Computed values

crystal; symmetry; system; theory; remark; result
monoclinic Ga2O3; -; pair made of a C-for-O substitution and a Be-for-Ga substitution, charge 0, spin 1/2, on the Ga site with 4 O at a mean 1.84 Å and the O site with 3 Ga at a mean 1.87 Å, about C1 symmetry, nucleus: Ga with 4 O at 1.92 to 2.19 Å and 1 C at 1.99 Å, 1.99 Å from the atom with the most spin; DD-PBE0 on HSE06 geometries; "this charge is never the stable one; the isotropic part lacks core polarization"; "isotropic ⁶⁹Ga hyperfine coupling a -71.0 MHz; axial ⁶⁹Ga hyperfine coupling b (A∥ = a + 2b) 5.88 MHz"
amorphous In-Ga oxide (In:Ga = 2:1); -; "In atom (bonded to 6 O; 2.58 Å from the defect) at interstitial H (charge -1; as a hydroxyl; nearest metals Ga at 2.4 Å, In at 2.5 Å, In at 2.6 Å, In at 2.6 Å and In at 2.9 Å)"; LAK on r²SCAN geometries; "such values missed their lab check, which had only other elements; a learned potential made the glass; it may ionize in a larger cell; metals trap two of the electrons, and in HSE06 such forms are almost never as stable as charge +1"; quadrupole coupling C_Q of ¹¹⁵In 128 MHz
amorphous indium-zinc oxide (1:2 In:Zn); -; "Zn atom (bonded to 4 O; 2.34 Å from the defect) at an O vacancy (charge +2; the missing O was bonded to 1 In and 3 Zn; nearest metals Zn at 2.1 Å, Zn at 2.3 Å, In at 2.6 Å, Zn at 2.9 Å and Zn at 2.9 Å)"; r²SCAN; "such values missed their lab check; a learned potential made the glass"; "quadrupole coupling C_Q of ⁶⁷Zn 20.5 MHz; field-gradient asymmetry η 0.61"
breaking of the Si–O bond in the SiO2 model compound Si(OH)F2-OSi(OH)3 by HF combined with HCl under aqueous conditions; -; with 3 extra water molecules treated explicitly, 1 mol L⁻¹ preassembled etchant, via an associative pathway; PBE0-D3(BJ)/SMD//B3LYP-D4; this method missed its lab check; "Gibbs energy of the reactant complex relative to the separated reactants (25 °C) 11.8 kJ/mol; Gibbs energy of the first transition state relative to the separated reactants (Si-F forms, 25 °C) 36.8 kJ/mol; Gibbs energy of the first intermediate relative to the separated reactants (adduct, 25 °C) 15.9 kJ/mol; Gibbs energy of the second transition state relative to the separated reactants (H transfer, 25 °C) 26.1 kJ/mol; Gibbs energy of the second intermediate relative to the separated reactants (adduct, 25 °C) 26.9 kJ/mol; Gibbs energy of the third transition state relative to the separated reactants (Si-O breaks, 25 °C) 34.0 kJ/mol"
fluorinated α-Al2O3(0001), with 15.3 bridging F per nm²; -; recoil ejection of O from the surface, kick 50° from the outward normal at a random open azimuth to the O atom, which has 4 O-Al bonds to the surface and lies 2.07 Å below the highest atom, 1.37 nm² cell at 0 K; HSE06 on r²SCAN geometries; not checked against measurements; frozen-atom removal energy (to take neutral O far away with every atom frozen) 9.94 eV
aqueous reaction in which H2O2 combined with HF oxidizes the silicon–silicon bond of SiF3-SiH3 (a molecular model of silicon); -; microsolvated by 3 additional waters, 1 M etchant with its components preassociated, oxidation via a stepwise route; ωB97M-V/C-PCM//B3LYP-D4; this method missed its lab check; "Gibbs energy of the reactant complex relative to the separated reactants (25 °C) 30.2 kJ/mol; Gibbs energy of the first transition state relative to the separated reactants (Si-O forms and 2 H transfers, 25 °C) 44.3 kJ/mol; Gibbs energy of the intermediate relative to the separated reactants (adduct, 25 °C) 44.5 kJ/mol; Gibbs energy of the second transition state relative to the separated reactants (2 Si-O bonds form, Si-Si breaks, O-O breaks and H transfer, 25 °C) 76.3 kJ/mol; Gibbs energy of the product complex relative to the separated reactants (25 °C) -542.9 kJ/mol"
α-quartz GeO2; P3121; Al on Ge's site, net spin 2 μB at charge +1 and 1 μB at charge 0, in a metastable form at charge +1; HSE06; -; "transition level above valence band (+1/0) 0.46 eV; transition level below conduction band (+1/0) 5.12 eV"
gas-phase dissociative ionization e⁻ + RhCp(CO)(thf) → RhCp(CO) + THF⁺ + 2 e⁻; -; thf: tetrahydrofuran; PBE0-D3(BJ)//ωB97X-D3(BJ); "not checked against measurements; a ground state's spin is unsure"; thermochemical threshold energy at 0 K 10.01 eV
tetragonal O3SrTi; -; Zn-for-Ti substitution, charge -1, spin 1/2, about C1 symmetry, nucleus: O with 2 Ti at 1.89 to 2.08 Å and 3 Sr at 2.70 to 2.79 Å, 5.1 Å from the atom with the most spin; HSE06; "this charge is never the stable one; some of the distortion may be the host's own"; "principal ¹⁷O hyperfine value (smallest in size) 0.34 MHz; principal ¹⁷O hyperfine value (middle in size) 0.45 MHz; principal ¹⁷O hyperfine value (largest in size) -18.2 MHz; core-polarization part of the isotropic ¹⁷O hyperfine coupling 5.38 MHz"
Mo–O bond cleavage in MoO2(OH)-OMoO2OH (a cluster model of MoO3) by OH⁻ in aqueous solution; -; 4 more waters included explicitly, 1 mol dm⁻³ etchant, proceeds by hydrolysis; LC-ωPBE-D3(BJ)/SMD//B3LYP-D4; "this method missed its lab check; the change with temperature is unreliable; the metal has fewer neighbors than in many solids, so may react far more easily than its film; the metal may hold too few waters; ωB97M-V's barriers on metals are below measured ones; forms with a further bridge, which can be much lower, were left out"; log10 of the Eyring rate per bond in s⁻¹ (80 °C, 1 mol/L of etchant) 6.6
a-InGaZnO4 surface at a coverage of 6.9 OH/nm²; -; band of the bend of OH bonded to two Zn (one mode per cell) at the reacting site before the step O-H* + MoO2Cl2 → O-MoO2Cl* + HCl, simulation cell of 1.2 nm²; r²SCAN+rVV10; "such values missed their lab check in r2SCAN+rVV10; one small patch, and a learned potential made the glass"; "harmonic wavenumber 766 cm-1; harmonic wavenumber with D in place of H 567 cm-1"
zb-ZnS(110), bare; -; etch step Br2(g) → Br (on 1 S) + Br (on 2 Zn) (Br2 breaking its Br-Br bond), cell area 1.22 nm²; transition-state theory on r²SCAN+rVV10; "not checked against measurements; a lower path may exist"; "log10 of the rate of crossing the barrier in s⁻¹ (from the gas at 1 Torr, per free site, 600 °C) 4.4; log10 of the rate constant of crossing the barrier in s⁻¹ (from the adsorbed state, 25 °C) 5.5; log10 of the rate constant of crossing the barrier in s⁻¹ (from the adsorbed state, 250 °C) 8.7; log10 of the rate constant of crossing the barrier in s⁻¹ (from the adsorbed state, 600 °C) 10.3"
amorphous gallium-zinc oxide (1:1 Ga:Zn); -; "Ga atom (neighbours O at 1.83, 1.84, 1.88 and 1.95 Å; nearest metal Zn at 3.08 Å; 2.71 Å from the defect) at an O vacancy (charge +2; the missing O was bonded to 2 Ga and 1 Zn; nearest metals Ga at 1.9 Å, Zn at 2.0 Å, Ga at 2.7 Å, Ga at 3.3 Å and Zn at 3.4 Å)"; LAK ΔSCF on r²SCAN geometries; "not checked against measurements; a learned potential made the glass; without the cell's charged background, about 0.2 eV higher per unit of positive charge"; core-level Ga 2p binding-energy shift (relative to its element's mean in the defect-free film) 0.71 eV
amorphous indium-gallium oxide (1:2 In:Ga); -; In atom (bonded to 5 O at 2.06 to 2.46 Å), pristine structure from quench run 5; HSE06 on r²SCAN geometries; "such values missed their lab check, which had only other elements; a learned potential made the glass"; quadrupole coupling C_Q of ¹¹⁵In -92 MHz
Hf0.5Zr0.5O2 (polar orthorhombic Pca2₁) doped with Sc on 12.5% of the cation sublattice and charge-balanced by vacancies on 3.12% of O sites; -; (001) film under -2% biaxial strain, one quasirandom Hf14Zr14Sc4O62 supercell, lowest of the unconstrained polarization-reversal paths found, 32 f.u. reversed; HSE06 on r²SCAN+rVV10 geometries; the polar phase is strongly distorted; calculated band gap (at the transition state) 5.38 eV
OH on unpassivated IrO2(110); -; associative (non-dissociative) adsorption at 0.83 nm⁻²; RPBE; the thin slab distorts; shortest bond from adsorbate O to surface Ir 1.95 Å
ligand redistribution MoOCl4(g) + GeH4(g) → MoH(O)Cl3(g) + GeH3Cl(g); -; -; transition-state theory with Eckart tunneling on CCSD(T)//ωB97X-D3(BJ); "not checked against measurements; its basis overbinds saddles with such heavy atoms, so the barrier is probably too low"; "log10 of the rate constant in cm³ molecule⁻¹ s⁻¹ (100 °C, high-pressure limit) -25.4; log10 of the rate constant in cm³ molecule⁻¹ s⁻¹ (200 °C, high-pressure limit) -22.8; log10 of the rate constant in cm³ molecule⁻¹ s⁻¹ (300 °C, high-pressure limit) -21.1; log10 of the rate constant in cm³ molecule⁻¹ s⁻¹ (400 °C, high-pressure limit) -19.9"
zinc blende GaN with Zn on 12.5% of the cation sites and Sn on 12.5% of the cation sites; -; stress-free, one quasi-random Ga36Zn6Sn6N48 cell; r²SCAN+rVV10; not checked against measurements; energy relative to the wurtzite phase -12.1 meV per formula unit
V_O in a stack of (001) m-HfO2 between (001) Ti3AlC electrodes; -; in monoclinic HfO2, 4.3 Å from the outermost electrode layer at interface 2, site with 4 Hf nearest neighbours, areal density 7.5×10¹³ cm⁻²; LAK; "one site in one model; only its sign was checked against measurements"; shift of the electron barrier (positive if the effective work function rises) 0.00 eV
Co on Si at the coincident-site interface of tetragonal MoSi2 (110) and β Si3N4 (0001); -; solute at the most open of the Si sites, 0.53 nm² of interface per solute, matching 3:1 surface unit cells, rotated 29.9°, Si3N4 at 3.1% and 2.8% strain; r²SCAN; "not checked against measurements; an idealized interface, with no sites tried inside the Si3N4"; segregation energy from a substitutional site in bulk MoSi2 (negative if bound) -0.52 eV
rhombohedral AlF3; -; Pt in an interstitial position; r²SCAN; this charge state isn't settled; "distance from the Pt atom to its nearest neighbour, F (charge +2) 2.18 Å; distance from the Pt atom to its nearest neighbour, F (charge +1) 2.16 Å; distance from the Pt atom to its nearest neighbour, F (charge 0) 2.02 Å; distance from the Pt atom to its nearest neighbour, Al (charge -2) 2.27 Å"
zinc-blende InP; F-43m; pair made of a P antisite on the In site and a Mg-for-In substitution, charge +1, Cs symmetry, local vibrational mode: the highest of 12 found about its light atoms; PBEsol at r²SCAN's lattice; further local modes may be missing; harmonic wavenumber (64-site cell, one k-point) 392 cm-1
reaction HCl* → Cl* + H* on Ru/Si-terminated CsCl-type RuSi(110) precovered with 8.2 Cl per nm²; -; A = 0.97 nm²; optB88-vdW//rev-vdW-DF2; "the same calculation in rev-vdW-DF2 missed its lab check on clean surfaces' barriers; the layer has a lower arrangement that the search missed; the surface itself rearranges; the layer rearranges into a higher form than its reference, and a lower one may exist; the search may have missed a lower arrangement of the layer"; energy of the transition state relative to the gas-phase reactant 0.28 eV
In3AlAs4; P-43m; K on Al's site, an ordered alloy; DD-RSH-CAM; -; "distance from the K atom to its nearest neighbour, As (charge -2) 2.98 Å; displacement of the K atom from the lattice site (charge -2) 1.06 Å"